| Compound | Case | Theory | Remark | Energy of the transition state less that on the clean surface, both relative to the gas [eV] |
|---|---|---|---|---|
| reaction Ru(CH2CHCHCH2)(PhEt)* → Ru(CH2CHCHCH)(PhEt)* + H* on Ru(10-15) precovered with 5.9 NH per nm² | 1.69 nm² cell, PhEt: ethylbenzene | optB88-vdW//rev-vdW-DF2 | the same calculation in rev-vdW-DF2 missed its lab check on clean surfaces' barriers; the layer rearranges into a higher form than its reference, and a lower one may exist; the search may have missed a lower arrangement of the layer; it binds differently on the clean surface | 1.52 |
| reaction Ir(EtCp)(cod)* → Ir(cod)* + (EtCp)* on Ir(111) precovered with 3.7 CO per nm² | 1.61 nm² cell, cod: 1,5-cyclooctadiene | RPBE//rev-vdW-DF2 | the barrier may be too high, as the path starts above the reactants' lowest state; DFT didn't follow the whole path; it binds differently on the clean surface; the clean surface's value is doubtful | 0.83 |
| reaction MoCp2Cl2* → Mo(cyclo[CCHCHCHCH])CpCl2* + H* on Mo(110) precovered with 5.7 CH3 per nm² | 1.75 nm² surface supercell | rev-vdW-DF2 | this method missed its lab check on clean surfaces' barriers | 1.59 |
| reaction Rh(EtCp)(cod)* → Rh(cod)* + (EtCp)* on Rh(211) precovered with 1.1 (EtCp) per nm² | 1.78 nm² cell, cod: 1,5-cyclooctadiene | r2SCAN+rVV10//rev-vdW-DF2 | the same calculation in rev-vdW-DF2 missed its lab check on clean surfaces' barriers; the clean surface was searched harder than the layer; the slab's lower magnetic state isn't used | 0.34 |